Simulation summary

When Mn solute at the (11-21)[1-100] STGB in hcp Ru (substituting for Ru, 2.39 solute atoms per nm²) is calculated with r2SCAN + Landauer transport (remark: this method missed its lab check on pure metals' clean boundaries; the functionals differ widely on the added resistance; what a magnetic solute adds depends strongly on the functional; may not be converged), the specific resistance of one spin channel alone (spin up) is 0.928 fΩ m² and the specific resistance of one spin channel alone (spin down) is 1.00 fΩ m². We ran r2SCAN + Landauer transport on the CsCl-type RuAl(110) / O (28.6 atoms/nm²) / CsCl-type RuAl(110) stack (listed from the bottom up, close-packed rows parallel) (remark: this method missed its lab check on sharp joins of pure metals; an idealized interface; tunneling, so only an order of magnitude; a lower structure may exist) and found that its specific resistance of one spin channel alone (spin up) is 612 fΩ m² and its specific resistance of one spin channel alone (spin down) is 573 fΩ m². We ran LDA + Landauer transport on NiAl (CsCl prototype) with Ni replaced by Mn at the Σ5 [001](310) STGB (1.29 solute atoms per nm²) (remark: the same calculation in r2SCAN missed its lab check on pure metals' clean boundaries; what a magnetic solute adds depends strongly on the functional; may not be converged) and found that its specific resistance of one spin channel alone (spin up) is 1.09 fΩ m² and its specific resistance of one spin channel alone (spin down) is 1.89 fΩ m². We ran LDA + Landauer transport on Mn at the Σ7 (321)[-111] symmetric tilt grain boundary in fcc Rh (substituting for Rh, 3.7 solute atoms per nm²) (remark: the same calculation in r2SCAN missed its lab check on pure metals' clean boundaries; what a magnetic solute adds depends strongly on the functional; may not be converged) and found that its specific resistance of one spin channel alone (spin up) is 1.09 fΩ m² and its specific resistance of one spin channel alone (spin down) is 1.33 fΩ m². We ran LDA + Landauer transport on the Σ7 (21-30)[0001] symmetric tilt grain boundary in hcp Ti (remark: the same calculation in r2SCAN missed its lab check; a lower structure may exist; may depend on the cell's size; its magnetic state is unsure) and found that its specific resistance of one spin channel alone (spin up) is 4.44 fΩ m² and its specific resistance of one spin channel alone (spin down) is 4.44 fΩ m². We ran PBEsol + Landauer transport on Mn at the Σ5 (310)[001] symmetric tilt grain boundary in fcc Cu (substituting for Cu, 2.47 solute atoms per nm²) (remark: the same calculation in r2SCAN missed its lab check on pure metals' clean boundaries; the functionals differ widely on the added resistance; what a magnetic solute adds depends strongly on the functional; may not be converged) and found that its specific resistance of one spin channel alone (spin up) is 0.312 fΩ m² and its specific resistance of one spin channel alone (spin down) is 0.555 fΩ m². We ran PBEsol + Landauer transport on the MoSi2(110)/Cl/MoSi2(110) contact (C11b leads, 11.3 Cl atoms/nm²) (listed from the bottom up, close-packed rows parallel) (remark: the same calculation in r2SCAN missed its lab check on sharp joins of pure metals; an idealized interface; sensitive to the cell, as the crystal has few channels) and found that its specific resistance of one spin channel alone (spin up) is 170 fΩ m² and its specific resistance of one spin channel alone (spin down) is 153 fΩ m². We ran PBEsol + Landauer transport on the bcc Mo(110) / 44.3 O atoms per nm² / bcc W(110) junction (listed from the bottom up, strained by up to 0.3%, close-packed rows parallel) (remark: the same calculation in r2SCAN missed its lab check on sharp joins of pure metals; an idealized interface; its magnetic state is unsure; a lower structure may exist) and found that its specific resistance of one spin channel alone (spin up) is 14.0 fΩ m² and its specific resistance of one spin channel alone (spin down) is 12.8 fΩ m². When the interface between bcc Mo(110) and fcc Cu(111) containing 28.4 oxygen atoms per square nanometer (listed from the bottom up, matched at 11:14 surface cells, strained by up to 1.7%, each crystal's close-packed rows turned from the last one's by 4°) is calculated with r2SCAN + Landauer transport (remark: this method missed its lab check on sharp joins of pure metals; an idealized interface), the specific resistance of one spin channel alone (spin up) is 13.5 fΩ m² and the specific resistance of one spin channel alone (spin down) is 14.5 fΩ m². We ran LDA + Landauer transport on the bcc W(110) / L10 TiAl(101) junction (listed from the bottom up, matched at 12:6 surface cells, strained by up to 2.4%, close-packed rows parallel) (remark: the same calculation in r2SCAN missed its lab check on sharp joins of pure metals; an idealized interface; its magnetic state is unsure) and found that its specific resistance of one spin channel alone (spin up) is 3.15 fΩ m² and its specific resistance of one spin channel alone (spin down) is 3.15 fΩ m². When an Ru(0001)/a-Ti2ON/Ru(0001) sandwich with a roughly 10 Å melt-quenched Ti2ON layer between hcp Ru electrodes (the lowest in energy of 3 small samples, listed from the bottom up, close-packed rows parallel) is calculated with r2SCAN + Landauer transport (remark: this method missed its lab check on sharp joins of pure metals; a learned potential made the glass; the film is partly ordered), the specific resistance of one spin channel alone (spin up) is 11.6 fΩ m² and the specific resistance of one spin channel alone (spin down) is 13.4 fΩ m². When the fcc Cu(111) / Ti-terminated Mn5Si3-type Ti5Si3(10-10) junction (listed from the bottom up, matched at 20:3 surface cells, strained by up to 1.8%, each crystal's close-packed rows turned from the last one's by 3°) is calculated with LDA + Landauer transport (remark: the same calculation in r2SCAN missed its lab check on sharp joins of pure metals; an idealized interface; its magnetic state is unsure), the specific resistance of one spin channel alone (spin up) is 6.17 fΩ m² and the specific resistance of one spin channel alone (spin down) is 6.17 fΩ m².